Calculated properties

1. (001) AuHgS surface in C2/m, monoclinic, 6.5 Å film: HSE12 calculated band gap 0.0 eV
2. CaIrAl5Ga in P4mm: r2SCAN calculated band gap 0.0 eV
3. MoAl in P4/nmm, (100) surface, 9.6 Å film: HSE06 calculated band gap 0.0 eV
4. Zn4SSeTe2 in Amm2: r2SCAN calculated band gap 1.4 eV
5. (110) AlCo2Ru surface in Fm-3m, cubic, 4.1 Å film: TASK calculated band gap 0.0 eV
6. Hf2S5Se3SnZr in P1, triclinic: LDA calculated band gap 0.0 eV
7. Ac2S2Te in P-3m1, (11-20) surface, 9.7 Å film: HISS calculated band gap 3.0 eV
8. (100) CoFeHfSi2 surface in I-4m2, tetragonal, 7.5 Å film: HISS calculated band gap 0.0 eV
9. (0001) MgNi3 surface in P6_3/mmc, hexagonal, 6.2 Å film: r2SCAN calculated band gap 0.0 eV
10. Al2S3 in I4_1md, tetragonal: HSE06 calculated band gap 4.3 eV [experiment: Al2S3 (P61): band gap = 4.1 eV]
11. (001) SrSi2-type BaSi2 surface, 11.7 Å film: sX-LDA calculated band gap 0.0 eV [experiment: bulk BaSi2 (orthorhombic BaSi2 type, Pnma): band gap = 1.3 eV (300 K, indirect)]
12. AgHfSc in Pnma, orthorhombic: HSE06 calculated band gap 0.0 eV
13. Hf3Ti3GeSi2 in P-62m, (10-10) surface, 6.0 Å film: r2SCAN calculated band gap 0.0 eV
14. Ga2O3 in Pbcn, orthorhombic: r2SCAN calculated band gap 3.3 eV [experiment: Ga2O3 (β, C2/m): band gap = 4.8 eV (298 K)]
15. SrGaAlS4 in P4/nbm, (101) surface, 9.2 Å film: r2SCAN calculated band gap 3.0 eV
16. Mg2Nb2O7 in C2/m, monoclinic: HSEsol calculated band gap 5.1 eV